Q: What does HSE give for CuPt (space group P4/nmm)?
A: The lowest optical phonon at the zone centre (negative if imaginary) is 90.06 cm⁻¹.

Task: estimate the r²SCAN result for ordered Sn0.25Ge0.75S0.25Se0.75 (space group R3m) (remark: doubtful: it relaxed to a cell whose proportions differ from the given one's by over 8%).
Answer: formation energy -0.2 eV per atom

Q: What does GGA-PBEsol give for BaSrCaB2O6 (space group Cm) (remark: doubtful)?
A: The hole mass (harmonic mean over directions) is 1.666 m_e.

Q: What does MACE-MPA-0 (machine-learned potential) give for RhCu8 (space group I4/mmm) (remark: without LO-TO splitting)?
A: The highest zone-center phonon is 214 cm⁻¹.

Task: estimate the PET-OMat-S (machine-learned potential) result for MgC2 (space group P42/mnm) (+0.5% biaxial strain in the (001) plane).
Answer: volume 13 Å³ per atom

Q: What does DFT-LDA give for ordered Rb0.5K0.5LiSe (space group P4mm)?
A: The elastic constant C13 is 19.71 GPa, the elastic constant C33 is 42.00 GPa, the elastic constant C44 is 12.03 GPa, the Poisson's ratio (Hill average) is 0.264, the longitudinal speed of sound in a polycrystal is 3.780 km/s and the transverse speed of sound in a polycrystal is 2.141 km/s.

Q: What does optB86b-vdW give for LuAlSi (space group Cmcm)?
A: The density of states within about 0.2 eV of the Fermi level is 0.278 states/eV per atom.

Task: estimate the HSE result for TiRuO3 (space group R-3).
Answer: calculated band gap 1.6 eV

Task: estimate the r²SCAN+D3(BJ)-ATM result for ordered Cu5Sn0.5Ge0.5 (space group C2/m).
Answer: density of states within about 0.4 eV of the Fermi level 0.274 states/eV per atom

Task: estimate the HSE result for ordered Zn0.4Cd0.6S0.4Te0.6 (space group Imm2).
Answer: calculated smallest direct gap 1.408 eV

Task: estimate the DFT-LDA result for Ni3Ge (space group P63/mmc) (under uniaxial strain of +2.4% in the [1-100] direction).
Answer: density of states within about 0.2 eV of the Fermi level 0.655 states/eV per atom, energy relative to the unstrained cell 4.604 meV/atom and uniaxial stress, positive in tension 5.719 GPa

Q: What does GFN1-xTB (tight binding) give for ordered Sn0.5Ge1.5C3 (space group I-4m2)?
A: The bulk modulus is 194 GPa.